DFT results

aqueous [Fe(C2H2O2S)(H2O)4]⁺ (octahedral, sextet, ligand bound by 1 carboxyl O and 1 thiol S; ligand, in any protonation state: thioglycolate) was studied in ωB97M-V/SMD//B3LYP-D4 with no outer waters (remark: a ligand is largely a radical, so the oxidation state is only formal), where its IAO net charge q(Fe) equals 1.71 e, its intrinsic atomic orbital charge on the thioglycolate ligand equals -1.13 e, its ⟨q$_{IAO}$⟩ of the H₂O ligands equals 0.11 e, its q$_{IAO}$(most positive H) equals 0.444 e and its atomic spin population of iron equals 4.14.
Within ωB97M-V/SMD//B3LYP-D4 with no outer waters, [Fe(C$_6$H$_5$O)(H$_2$O)$_5$]2+ (solvent: water) (octahedral, sextet, ligand bound by 1 phenolic O; ligand, in any protonation state: phenolate) (remark: a ligand is largely a radical, so the oxidation state is only formal) is found to have an IAO net charge q(Fe) of 1.73 e, an intrinsic atomic orbital charge on the phenolate ligand of -0.28 e, a ⟨q$_{IAO}$⟩ of the H₂O ligands of 0.11 e, a q$_{IAO}$(most positive H) of 0.442 e and an atomic spin population of iron of 4.11.
the [Fe(C$_2$O$_4$)$_3$]³⁻ anion in water (distorted octahedral, sextet, ligand bound by 6 carboxyl O; ligand, in any protonation state: oxalate) was studied in ωB97M-V/SMD//B3LYP-D4 with no outer waters, where its IAO net charge q(Fe) equals 1.90 e, its mean intrinsic atomic orbital charge per oxalate ligand equals -1.63 e and its atomic spin population of iron equals 4.31.
Within ωB97M-V/SMD//B3LYP-D4 with no outer waters, the aqueous species FeCl$_3$(OH)⁻ (tetrahedral, sextet) is found to have an IAO net charge q(Fe) of 1.63 e, an average Cl ligand charge (IAO) of -0.67 e, an IAO fragment charge of the hydroxido ligand of -0.61 e, a q$_{IAO}$(most positive H) of 0.403 e and an atomic spin population of iron of 4.12.
[Fe(NH$_2$OH)(H$_2$O)$_5$]2+ (solvent: water) (octahedral, quintet, ligand bound by 1 O on N, protonated at amine N; ligand, in any protonation state: hydroxylamine) was studied in ωB97M-V/SMD//B3LYP-D4 with no outer waters, where its IAO net charge q(Fe) equals 1.42 e, its IAO charge on the NH$_2$OH ligand equals 0.13 e, its ⟨q$_{IAO}$⟩ of the H₂O ligands equals 0.09 e, its q$_{IAO}$(most positive H) equals 0.436 e and its atomic spin population of iron equals 3.78.
aqueous [Fe(C6H5O7)(H2O)3]⁻ (octahedral, quintet, ligand bound by 1 alcohol OH and 2 carboxyl O, protonated at coordinated alcohol O; ligand, in any protonation state: citrate) was studied in ωB97M-V/SMD//B3LYP-D4 with no outer waters, where its IAO net charge q(Fe) equals 1.41 e, its intrinsic atomic orbital charge on the citrate ligand equals -2.66 e, its ⟨q$_{IAO}$⟩ of the H₂O ligands equals 0.08 e, its q$_{IAO}$(most positive H) equals 0.433 e and its atomic spin population of iron equals 3.77.
Within ωB97M-V/SMD//B3LYP-D4 with no outer waters, aqueous [Fe(C2HO4)(H2O)5]²⁺ (octahedral, sextet, ligand bound by 1 carboxyl O, protonated at carboxyl O; ligand, in any protonation state: oxalate) is found to have an IAO net charge q(Fe) of 1.98 e, an intrinsic atomic orbital charge on the oxalate ligand of -0.63 e, a ⟨q$_{IAO}$⟩ of the H₂O ligands of 0.13 e, a q$_{IAO}$(most positive H) of 0.454 e and an atomic spin population of iron of 4.37.
Within ωB97M-V/SMD//B3LYP-D4 with no outer waters, [FeCl$_4$]²⁻(aq) (tetrahedral, quintet) is found to have an IAO net charge q(Fe) of 1.23 e, an average Cl ligand charge (IAO) of -0.81 e and an atomic spin population of iron of 3.73.
Within ωB97M-V/SMD//B3LYP-D4 with no outer waters, the aqueous species FeF$_2$(OH)(H$_2$O)⁻ (distorted tetrahedral, quintet) is found to have an IAO net charge q(Fe) of 1.41 e, an average F ligand charge (IAO) of -0.85 e, an IAO fragment charge of the hydroxido ligand of -0.78 e, a net charge on the water ligand from IAO population analysis of 0.07 e, a q$_{IAO}$(most positive H) of 0.431 e and an atomic spin population of iron of 3.75.
aqueous [Fe(C2H4O7P2)(H2O)4]²⁻ (octahedral, quintet, ligand bound by 2 phosphoryl O, protonated at alcohol O; ligand, in any protonation state: 1-hydroxyethane-1,1-diphosphonate) was studied in ωB97M-V/SMD//B3LYP-D4 with no outer waters, where its IAO net charge q(Fe) equals 1.40 e, its intrinsic atomic orbital charge on the 1-hydroxyethane-1,1-diphosphonate ligand equals -3.47 e, its ⟨q$_{IAO}$⟩ of the H₂O ligands equals 0.02 e, its q$_{IAO}$(most positive H) equals 0.431 e and its atomic spin population of iron equals 3.77.
Within ωB97M-V/SMD//B3LYP-D4 with no outer waters, [FeF$_2$(H$_2$O)$_4$]⁺(aq) (octahedral, sextet) is found to have an IAO net charge q(Fe) of 1.97 e, an average F ligand charge (IAO) of -0.71 e, a ⟨q$_{IAO}$⟩ of the H₂O ligands of 0.11 e, a q$_{IAO}$(most positive H) of 0.445 e and an atomic spin population of iron of 4.35.
aqueous [Fe(CN)2(H2O)4] (octahedral, quintet, ligand bound by 2 C; ligand, in any protonation state: cyanide) was studied in ωB97M-V/SMD//B3LYP-D4 with no outer waters, where its IAO net charge q(Fe) equals 1.35 e, its mean IAO partial charge per coordinated CN equals -0.83 e, its ⟨q$_{IAO}$⟩ of the H₂O ligands equals 0.08 e, its q$_{IAO}$(most positive H) equals 0.429 e and its atomic spin population of iron equals 3.79.
[Fe(C$_6$H$_4$O$_2$)(OH)(H$_2$O)$_3$] (solvent: water) (distorted octahedral, sextet, ligand bound by 2 phenolic O; ligand, in any protonation state: catecholate) was studied in ωB97M-V/SMD//B3LYP-D4 with no outer waters, where its IAO net charge q(Fe) equals 1.83 e, its intrinsic atomic orbital charge on the catecholate ligand equals -1.42 e, its ⟨q$_{IAO}$⟩ of the H₂O ligands equals 0.09 e, its IAO fragment charge of the hydroxido ligand equals -0.68 e, its q$_{IAO}$(most positive H) equals 0.436 e and its atomic spin population of iron equals 4.24.
Within ωB97M-V/SMD//B3LYP-D4 with no outer waters, [Fe(C$_2$H$_8$N$_2$)(OH)(H$_2$O)$_3$]2+ (solvent: water) (octahedral, sextet, ligand bound by 2 amine N; ligand, in any protonation state: ethylenediamine) is found to have an IAO net charge q(Fe) of 1.86 e, an intrinsic atomic orbital charge on the ethylenediamine ligand of 0.38 e, a ⟨q$_{IAO}$⟩ of the H₂O ligands of 0.11 e, an IAO fragment charge of the hydroxido ligand of -0.58 e, a q$_{IAO}$(most positive H) of 0.446 e and an atomic spin population of iron of 4.27.
Within ωB97M-V/SMD//B3LYP-D4 with no outer waters, aqueous [FeF(OH)(H2O)4] (octahedral, quintet) is found to have an IAO net charge q(Fe) of 1.40 e, an IAO charge on the F ligand of -0.84 e, an IAO fragment charge of the hydroxido ligand of -0.80 e, a ⟨q$_{IAO}$⟩ of the H₂O ligands of 0.06 e, a q$_{IAO}$(most positive H) of 0.424 e and an atomic spin population of iron of 3.77.
Within ωB97M-V/SMD//B3LYP-D4 with no outer waters, [Fe(NH$_3$)$_2$(OH)(H$_2$O)$_2$]⁺(aq) (trigonal bipyramidal, quintet) is found to have an IAO net charge q(Fe) of 1.37 e, a mean IAO charge per ammine ligand of 0.13 e, an IAO fragment charge of the hydroxido ligand of -0.76 e, a ⟨q$_{IAO}$⟩ of the H₂O ligands of 0.07 e, a q$_{IAO}$(most positive H) of 0.428 e and an atomic spin population of iron of 3.75.
the [FeCl$_6$]³⁻ anion in water (octahedral, sextet) was studied in ωB97M-V/SMD//B3LYP-D4 with no outer waters, where its IAO net charge q(Fe) equals 1.65 e, its average Cl ligand charge (IAO) equals -0.77 e and its atomic spin population of iron equals 4.21.
Within ωB97M-V/SMD//B3LYP-D4 with no outer waters, [Fe(NH$_3$)$_4$(H$_2$O)$_2$]³⁺ in aqueous solution (octahedral, sextet) is found to have an IAO net charge q(Fe) of 1.94 e, a mean IAO charge per ammine ligand of 0.19 e, a ⟨q$_{IAO}$⟩ of the H₂O ligands of 0.14 e, a q$_{IAO}$(most positive H) of 0.454 e and an atomic spin population of iron of 4.38.
Within ωB97M-V/SMD//B3LYP-D4 with no outer waters, [Fe(C$_6$H$_5$N$_3$)(H$_2$O)$_5$]2+ (solvent: water) (octahedral, quintet, ligand bound by 1 ring N, protonated at ring N; ligand, in any protonation state: benzotriazole) is found to have an IAO net charge q(Fe) of 1.43 e, an intrinsic atomic orbital charge on the benzotriazole ligand of 0.12 e, a ⟨q$_{IAO}$⟩ of the H₂O ligands of 0.09 e, a q$_{IAO}$(most positive H) of 0.436 e and an atomic spin population of iron of 3.79.